Simulation summary

- W₃S₄Se₂ [Cm], 2D sheet, 1-layer-thick film: PBE+D3(BJ) cleaving energy 0.56 J/m2
- Ni₂GeSi(010) [P2₁/m], film thickness 10.1 Å: PBEsol mean nearest-neighbor separation 2.269 Å, slab thickness d between the centres of the outermost atoms 8.562 Å, closest atom–atom distance 2.221 Å
- AuCuSn2 [P-3m1]: optB88-vdW calculated VBM–CBM gap 0.00 eV
- In₂SbBi [P4mm], 2D sheet, 1-layer-thick film: r2SCAN (remark: doubtful) density of states N(E) averaged over approximately E_F ± 0.2 eV 0.304 states/eV per atom
- TiRhCoAl(110) [P4mm], film thickness 6.4 Å: MACE-MPA-0 (machine-learned potential) γ_surf 1.83 J/m2
- B2 YZn [Pm-3m]: PBEsol (remark: doubtful) density of states N(E) averaged over approximately E_F ± 0.4 eV 0.912 states/eV per atom
- PtPd₃Ni₂Si₃(010) [Amm2], film thickness 21.1 Å: r2SCAN γ_surf 1.97 J/m2
- Sb₆SeTe₈ [Cm], neutral Se antisite on the Sb site (site 2 of 4), vs. pure elements, 30 atoms/cell: PBE+D3(BJ) E_f 1.00 eV
- Bi3SbS3Te3 [Cm]: PBEsol cell parameter a 19.96 Å, lattice constant b 4.160 Å, lattice constant c 7.184 Å, D_calc 6.888 g cm⁻³, mean nearest-neighbor separation 2.811 Å, lattice angle β of the conventional cell 97.13 deg
- Ga₂Al₄PAs₅ [P3m1], neutral vacancy on the As sublattice (site 2 of 5), vs. pure elements, 36 atoms/cell: PBE (remark: doubtful: it includes the strain energy of another functional's geometry) E_f 2.84 eV
- R8 germanium, substitutional Ga (site 1 of 2), sublattice concentration 1/32: PBEsol ΔE_sub 0.09 eV
- Ba₂LaNbO₆ [C2/m], F-on-O substitution (4-fold site), x_F = 16.7%: LDA (remark: doubtful: the moment doesn't fit the electron count, so bands are partly filled on this k-mesh) total spin magnetic moment of the cell 0.745 μB, largest on-site spin moment 0.489 μB